DFT results

According to r2SCAN+rVV10//rev-vdW-DF2, the dissociation of adsorbed SiH3N(CH3)2 into adsorbed SiH2N(CH3)2 and H on Mo(110) (remark: not checked against measurements) has a reaction energy (each species adsorbed separately) of -0.32 eV.
According to RPBE//r2SCAN+rVV10, the etch step (*O)3Si(CH3) + HF(g) + HF(g) → (*O)2SiF(CH3) + *OH + HF(g) (HF breaking the Si-O back bond, with a second HF as the proton's relay) on amorphous SiO2 with a surface Si-CH3 density of 4.1 nm⁻² (at the silicon atom originally bound to oxygen at 1.61, 1.64 and 1.66 Å and to carbon at 1.84 Å, with the 1.66 Å bond being cleaved, 1.45 nm² slab model) (remark: not checked against measurements; may include the release of crowding strain; one patch of a glass that a learned potential made; one site of one small amorphous model) has a reaction energy (from the separated reactants to the separated products) of -1.69 eV and a reaction energy (from the separated reactants to the adsorbed products, before desorption) of -1.78 eV.
At the RPBE//rev-vdW-DF2 level, CH3N(ads) → CH2N(ads) + H(ads) on C54-TiSi2(131) (Si/Ti termination, a < b < c) (remark: not checked against measurements) shows a reaction energy (each species adsorbed separately) of 0.53 eV.
At the rev-vdW-DF2 level, *Al(CH2CHCH2)I → *Al(CH2CHCH2) + *I on the Al/Ir-terminated IrAl(110) facet (remark: this method puts whole depositions too far uphill) shows a reaction energy (each species adsorbed separately) of -0.04 eV.
According to rev-vdW-DF2, F–H bond scission in HF* to give F* and H* on Si-terminated hexagonal MoSi2(10-11) (remark: not checked against measurements) has a reaction energy (each species adsorbed separately) of -1.44 eV.
According to rev-vdW-DF2//r2SCAN+rVV10, the reaction Al(iBu)3 → Al(iBu)2* + iBu* (Al(iBu)3 = triisobutylaluminium) on bare W(110) (1.48 nm² cell) (remark: not checked against measurements) has a reaction energy (from the separated reactants to the adsorbed products) of -3.27 eV.
According to rev-vdW-DF2, the reaction Ir(MeCp)* → Ir* + (MeCp)* on Ir(111) (remark: this method puts whole depositions too far uphill) has a reaction energy (each species adsorbed separately) of 0.68 eV.
At the HSE06-D3(BJ)//r2SCAN+rVV10 level, the reaction C4H7O2* + H* → C3H8 + CO2* at a full inhibitor layer of butanoic acid (bound by nPrCOOH + OH* → C4H7O2* + H2O; 5.0 per nm²) on amorphous HfO2 with 6.7 OH per nm² (1.19 nm² cell) (remark: r2SCAN+rVV10 missed its lab check on layers' densities and losses; a product that is written as adsorbed lies loose; one patch of a glass that a learned potential made; other bonds change too) shows a reaction energy (to the adsorbed products) of 1.49 eV, a reaction energy (to the separated products) of 1.93 eV and a desorption energy of the gaseous product of 0.44 eV.
At the HSE06-D3(BJ)//r2SCAN+rVV10 level, the reaction Ru(C6H6)(chd) → Ru(C6H6)* + chd (Ru(C6H6)(chd) = (benzene)(1,3-cyclohexadiene)ruthenium) on Si(100)-2×1:H, with a single H on every dimer atom (slab cell with a surface area of 1.18 nm²) (remark: not checked against measurements) shows a reaction energy (from the separated reactants to the separated products) of 0.13 eV.
According to rev-vdW-DF2//r2SCAN+rVV10, the reaction Ta(NMe2)5 → C10H29N5Ta* + H* (by C-H scission; Ta(NMe2)5 = pentakis(dimethylamido)tantalum) on clean Ru(0001) (slab cell with a surface area of 1.01 nm²) (remark: not checked against measurements) has a reaction energy (from the separated reactants to the adsorbed products, with the surface annealed) of -2.51 eV.
According to RPBE//rev-vdW-DF2, the reaction SiH2Cl* → SiHCl* + H* on Ru/Si-terminated CsCl-type RuSi(110) (remark: not checked against measurements) has a reaction energy (each species adsorbed separately) of 0.25 eV.
According to RPBE//r2SCAN+rVV10, the reaction Si2H6(g) → Si2H5* + H* (dissociative adsorption) at neighbouring atoms of two dimers in one row (bare Ge and bare Ge) on clean Si(001)-2x1 (lateral cell area of 2.36 nm²) (remark: not checked against measurements; a state with two lone dangling bonds may have a lower, spin-polarized form) has a reaction energy (from the separated reactants to the product) of -0.58 eV.